First-principles data

Crystal, Space group, System, Method, Remark, Result, experiment
tetragonal CsPb2F5, I4/mmm, -, HSE06, -, computed smallest direct gap 4.817 eV, -
La2TiN2Te2, I4/mmm, -, SCAN+rVV10, -, formation energy -1.77 eV atom⁻¹, -
monoclinic Sr2Nb2O7, C2/m, -, PBEsol, -, formation energy -2.98 eV atom⁻¹, -
triclinic C13H16Ru, P-1, 6 GPa, HSE06+D3(BJ), doubtful: the cell isn't fully relaxed, computed smallest direct gap 4.359 eV, -
tetragonal Nb3Si2, P4/mbm, "(100) biaxial strain, ε = -1.6%", r2SCAN, -, computed E_g 0.00 eV, -
orthorhombic VZnHgGa, Pmmm, -, HSE06, -, density of electronic states g(E) within roughly 0.4 eV on either side of the Fermi level 0.256 states/eV per atom, -
Fe3GeO4, I-42m, at 1.5 GPa, HSE06, not the ground state, density of electronic states g(E) within roughly 0.2 eV on either side of the Fermi level 0.154 states/eV per atom; spin polarization near the Fermi level -100 %; maximum local spin moment 3.765 Bohr magnetons, -
cubic Ag3PO4, P-43m, -, HSE06, -, computed E_g 1.41 eV, -
C4H8N10O8, P-1, +1.5% biaxial strain in the (001) plane, HSE06+D3(BJ), -, computed E_g 3.73 eV, -
tetragonal UAs2, P4/nmm, -, rVV10, -, density of electronic states g(E) within roughly 0.2 eV on either side of the Fermi level 1.747 states/eV per atom; spin polarization near the Fermi level 78.52 %; maximum local spin moment 1.518 Bohr magnetons, "ordered moment 1.6 μB (tetragonal, for U, neutron diffraction)"
FeCo5Ga4, P4/mmm, "+1.6% biaxial strain in the (100) plane, other dimensions held", PBEsol, doubtful, strain energy 7.028 meV atom⁻¹, -
CsVSe2, C2/c, spins alternating (110) planes, LDA, doubtful: it includes the strain energy of another functional's geometry, energy relative to the ferromagnetically initialized configuration -0.54 meV per V atom, -
tetragonal NpAs2, P4/nmm, -, PET-OMat-S (machine-learned potential), -, formation energy -0.57 eV atom⁻¹, -
orthorhombic NiPt2, Cmmm, -, r2SCAN, doubtful: two programs disagree under PBEsol, crystal density 17.78 g/cm3; a-axis length 3.851 Å; average of the 12 shortest interatomic distances from the Pt site 2.709 Å, -
tetragonal LiCa2RuO6, I4/m, +1.6% strain applied along the [110] axis, HSE06, -, magnetic moment per atom 0.10 Bohr magnetons per atom, -
tetragonal Hg2MgSTe2, I-4m2, "+1% (110) biaxial strain, out-of-plane dimension fixed", r2SCAN, -, strain energy 1.725 meV atom⁻¹; mean in-plane stress (negative in compression) 0.880 GPa, -